When an adlayer of (CH3)3CN on Si-terminated Mo5Si3(110) (1.01 nm² cell) is calculated with rev-vdW-DF2 (remark: not checked against measurements; the surface itself rearranges; at best metastable in rev-vdW-DF2; a forced packing, past saturation), the coverage-dependent average formation energy per adsorbate, θ = 6.0 nm⁻², relative to CH4, NH3 and H2 in the gas phase is 4.13 eV.
We ran HSE06 on r²SCAN+rVV10 geometries on layered hexagonal (held flat) ZnO with Li on 8.33% of the cation sites and In on 8.33% of the cation sites (stress-free, one quasi-random Zn40Li4In4O48 cell) (remark: not checked against measurements) and found that its energy relative to the wurtzite phase is 82.4 meV per formula unit.
We ran B2GP-PLYP-D3(BJ)//ωB97X-D3(BJ) on the gas-phase dissociative electron attachment e⁻ + Ir(acac)(C2H4) → Ir(C2H4)⁻ + acac (acac: acetylacetonato) (remark: not checked against measurements; a ground state's spin is unsure) and found that its 0 K thermochemical threshold energy is 3.34 eV.
When the reaction AlH(EtCp)* → AlH* + (EtCp)* on Al/Ni-terminated NiAl(110) is calculated with optB88-vdW//rev-vdW-DF2 (remark: this method puts whole depositions too far uphill), the energy of reaction with all species adsorbed separately is 0.52 eV.